Computed values

r2SCAN+rVV10 with HSE06 band edges predicts that Rh on As's site in monoclinic As2Se3 (space group P21/c) (on the 4e site with 3 Se neighbours at a mean 2.42 Å, with the pure elements as reservoirs) (remark: not checked against measurements) has a formation energy with Fermi level in mid gap of 0.49 eV and a most stable charge with Fermi level in mid gap of 0.00 e.

rev-vdW-DF2 with HSE06 band edges gives a rhenium-for-cadmium substitution in zincblende CdTe (Δμ_i = 0 for all elements, relative to the elemental phases) (remark: not checked against measurements) a formation energy with Fermi level in mid gap of 4.17 eV and a most stable charge with Fermi level in mid gap of 1 e.

r2SCAN+rVV10 with HSE06 band edges gives a rhodium-for-magnesium substitution in MgZnSe2 (space group P-4m2, #115) (chemically ordered alloy, elemental reservoirs (Δμ_i = 0 for all species)) (remark: not checked against measurements) a formation energy with Fermi level in mid gap of 3.77 eV and a most stable charge with Fermi level in mid gap of 0.00 e.

DFT-HSE06 gives manganese in an interstitial position in Al8SbAs7 (space group F-43m, #216) (chemically ordered alloy, elemental reservoirs (Δμ_i = 0 for all species)) (remark: a lower state may be missing; a hybrid suits this metal reservoir poorly; not checked against measurements) a formation energy with Fermi level in mid gap of 0.84 eV, a most stable charge with Fermi level in mid gap of 2 e, a formation energy with Fermi level at valence band top (charge +2) of -0.82 eV and a formation energy with Fermi level at valence band top (charge +1) of 0.37 eV.

r2SCAN with HSE06 band edges predicts that a nitrogen-for-oxygen substitution in rhombohedral BaTiO3 (optimal growth conditions for doping, N at -1.03 eV and O at -4.12 eV on a chemical-potential scale where the pure elements are 0) (remark: not checked against measurements) has a formation energy with Fermi level in mid gap of 1.90 eV.

rev-vdW-DF2 with HSE06 band edges predicts that an erbium-for-zinc substitution in MgZn3Se4 (space group P-43m, #215) (chemically ordered alloy, elemental reservoirs (Δμ_i = 0 for all species)) (remark: the guest's 4f shell is frozen; not checked against measurements) has a formation energy with Fermi level in mid gap of -1.66 eV and a most stable charge with Fermi level in mid gap of 1 e.

rev-vdW-DF2 with HSE06 band edges predicts that a fluorine-for-tellurium substitution in Bi3SbTe6 (space group R-3m, #166) (atomically ordered alloy, substitution at the 3a Wyckoff site, 6 neighbouring Bi atoms, average site–Bi distance 3.26 Å, atoms exchanged with the pure elements) (remark: not checked against measurements) has a formation energy with Fermi level in mid gap of -1.91 eV and a most stable charge with Fermi level in mid gap of 1 e.

r2SCAN+rVV10 with HSE06 band edges gives Si on Pb's site in rock-salt PbSe (space group Fm-3m) (with the pure elements as reservoirs) (remark: not checked against measurements) a formation energy with Fermi level in mid gap of 1.77 eV and a most stable charge with Fermi level in mid gap of 2 e.

DFT-HSE06 predicts that a vanadium-for-aluminum substitution in InAlP2 (space group P-4m2, #115) (Δμ_i = 0 for all elements, relative to the elemental phases) (remark: a hybrid suits this metal reservoir poorly; not checked against measurements) has a formation energy with Fermi level in mid gap of 0.49 eV, a most stable charge with Fermi level in mid gap of 0.00 e, a formation energy with Fermi level at valence band top (charge 0) of 0.49 eV and a formation energy with Fermi level at valence band top (charge -1) of 2.03 eV.

DFT-HSE06 predicts that a carbon-for-indium substitution in InAl3As4 (space group P-43m, #215) (chemically ordered alloy, elemental reservoirs (Δμ_i = 0 for all species)) (remark: not checked against measurements) has a formation energy with Fermi level in mid gap of 4.94 eV, a most stable charge with Fermi level in mid gap of 1 e, a formation energy with Fermi level at valence band top (charge +1) of 3.86 eV, a formation energy with Fermi level at valence band top (charge 0) of 5.29 eV and a formation energy with Fermi level at valence band top (charge -1) of 7.04 eV.

rev-vdW-DF2 with HSE06 band edges predicts that a niobium-for-gallium substitution in GaAl3P4 (space group P-43m, #215) (chemically ordered alloy, elemental reservoirs (Δμ_i = 0 for all species)) (remark: not checked against measurements) has a formation energy with Fermi level in mid gap of 2.09 eV and a most stable charge with Fermi level in mid gap of 0.00 e.

DFT-HSE06 gives a lithium-for-zirconium substitution in Pb2ZrTiO6 (space group R3m, #160) (Δμ_i = 0 for all elements, relative to the elemental phases) (remark: a hybrid suits this metal reservoir poorly; not checked against measurements) a formation energy with Fermi level in mid gap of 5.24 eV, a most stable charge with Fermi level in mid gap of -3 e, a formation energy with Fermi level at valence band top (charge +1) of 8.33 eV, a formation energy with Fermi level at valence band top (charge 0) of 8.75 eV and a formation energy with Fermi level at valence band top (charge -3) of 11.11 eV.